1. 4H-SiC (P63mc), S on C's site next to a vacancy of C, 4H polytype, charge +1, spin 1/2, on the hexagonal site of C and the quasi-cubic site of C, about Cs symmetry: PBEsol on HSE06 geometries total net spin on carbon atoms 0.37 electrons, total net spin on sulfur atoms 0.00 electrons, total net spin on silicon atoms 0.62 electrons